DFT results

V-Mo-Mn compound VMoMn$_4$ (F-43m), neutral vanadium antisite on the Mo site, 24-atom cell by r2SCAN+rVV10 → mean density of states in a window of roughly ±0.4 eV centred on E$_F$ 1.361 states/eV per atom
Y7Rh3 (P63mc), neutral O interstitial, 40-atom cell by HSE06 → mean density of states in a window of roughly ±0.4 eV centred on E$_F$ 0.804 states/eV per atom
Nb-W-Al compound Nb$_6$WAl (Pm-3), neutral Al antisite on the W site, 32-atom cell by HSE06 → mean density of states in a window of roughly ±0.4 eV centred on E$_F$ 0.715 states/eV per atom
Ca-Y-Rh compound CaYRh$_2$ (P4/mmm), neutral Ca vacancy, 32-atom cell by EV93 → mean density of states in a window of roughly ±0.4 eV centred on E$_F$ 0.476 states/eV per atom
TiMo$_3$C$_2$N$_2$ (P-6m2), neutral Mo vacancy (next to 6 N), 32-atom cell by PBEsol → mean density of states in a window of roughly ±0.4 eV centred on E$_F$ 0.630 states/eV per atom
Mg-Pd-In compound MgPd$_4$In$_3$ (I4/mmm) by LDA → mean density of states in a window of roughly ±0.4 eV centred on E$_F$ 0.348 states/eV per atom
Pt-Ag-Zn compound Pt$_4$AgZn$_5$ (P4/mmm), neutral Pt vacancy (site 2 of 2), 40-atom cell by OFR2 → mean density of states in a window of roughly ±0.4 eV centred on E$_F$ 0.247 states/eV per atom
barium iron phosphide BaFeP (P4/nmm), neutral Fe vacancy, 24-atom cell by PBEsol → mean density of states in a window of roughly ±0.4 eV centred on E$_F$ 0.844 states/eV per atom
NiAgCu2 (I4/mmm) by HSE06 → mean density of states in a window of roughly ±0.4 eV centred on E$_F$ 0.271 states/eV per atom
platinum silver bismuth oxide PtAgBi$_2$O$_6$ (R3) by BLYP (remark: doubtful: the average over energy may be far from the value at the Fermi level itself, and can even change the other way) → mean density of states in a window of roughly ±0.4 eV centred on E$_F$ 0.316 states/eV per atom
Pd5AuAs (P4/mmm), Pt substituting for Pd (11-fold site), 1 in 20 by r2SCAN+SOC → mean density of states in a window of roughly ±0.4 eV centred on E$_F$ 0.506 states/eV per atom
MgTi3C (Pm-3m) by r2SCAN+D3(BJ)-ATM → mean density of states in a window of roughly ±0.4 eV centred on E$_F$ 0.571 states/eV per atom
Ta2CrRu (Fm-3m), neutral Ru vacancy, 32-atom cell by MS-PBEl → mean density of states in a window of roughly ±0.4 eV centred on E$_F$ 0.453 states/eV per atom
Co-Cu compound Co$_5$Cu (Pmn2$_1$), Fe-for-Co substitution (next to 10 Co and 2 Cu), 5% Fe by PBEsol → mean density of states in a window of roughly ±0.4 eV centred on E$_F$ 0.994 states/eV per atom, spin polarisation near the Fermi level -55.55 %, cell spin magnetic moment 32.66 μ_B, maximum local spin moment 2.483 μ_B
Ag-Cu-Al compound AgCu$_3$Al$_6$ (P3m1), Pb-for-Al substitution (site 2 of 6), 1 in 18 by PBEsol → mean density of states in a window of roughly ±0.4 eV centred on E$_F$ 0.308 states/eV per atom
cobalt zirconium titanium germanide Co$_2$ZrTi$_2$Ge$_4$ (C2/m) by HSE06 → mean density of states in a window of roughly ±0.4 eV centred on E$_F$ 0.429 states/eV per atom